## HfZrTi2Ge2 [P4mm], 1 + 1 superlattice
rMS-RPBEl results
density of states within about 0.4 eV of the Fermi level: 0.780 states/eV per atom

## ZrNbVMn [P4/mmm], 1 + 1 superlattice
MACE-MPA-0 (machine-learned potential) results
elastic constant C44: 30.31 GPa
Poisson's ratio (Hill average): 0.403
longitudinal speed of sound in a polycrystal: 5.097 km/s
transverse speed of sound in a polycrystal: 2.052 km/s
elastic Debye temperature: 273.7 K

## chalcopyrite SnZnAs2
r2SCAN results
energy of formation: -0.27 eV per atom
observed: formation enthalpy -58.6 kJ/mol

## tetragonal Cu2PdPtCo2 [P-4m2, No. 115]
r2SCAN results
net moment: 0.78 μB per atom

## rhombohedral CrW4 [R-3m, No. 166]
MACE-MPA-0 (machine-learned potential) results
volume: 15.3 Å³ per atom

## Rb2TiCl5 [P4/mmm]
MACE-MPA-0 (machine-learned potential) results
volume: 32.0 Å³ per atom

## B1 PbSe
r2SCAN+rVV10 results
longitudinal speed of sound in a polycrystal: 3.403 km/s
transverse speed of sound in a polycrystal: 1.929 km/s
elastic Debye temperature: 208.0 K
observed: longitudinal speed of sound 3200 m/s (300 K, ultrasonic pulse-echo), transverse speed of sound 1760 m/s (NaCl type), Debye temperature 138 K (cubic, single crystal)

## orthorhombic Pt2NiCoRu2V2 [Pmmm, No. 47], (1,1) superlattice
r2SCAN results
density: 13.02 g/cm³
mean distance to the nearest neighbour: 2.577 Å
lattice constant a: 3.584 Å
lattice constant b: 3.704 Å
lattice constant c: 7.799 Å
mean distance from Ni to its 12 nearest neighbours: 2.647 Å

## rhombohedral NbSeS [R3m, No. 160], (1,1) superlattice
r2SCAN+D3(BJ) results
density of states within about 0.4 eV of the Fermi level: 0.533 states/eV per atom

## monoclinic GaAl2WTiHf [P2/m, No. 10], (2,2) superlattice
HSE06 results
calculated band gap: 0.00 eV

## orthorhombic HfWS4 [Cmm2, No. 35]
r2SCAN+D3(BJ) results
density of states within about 0.4 eV of the Fermi level: 0.482 states/eV per atom

## Hg5ZnSeSTe4 [P3m1], 2 + 2 superlattice
r2SCAN results
energy of formation: -0.25 eV per atom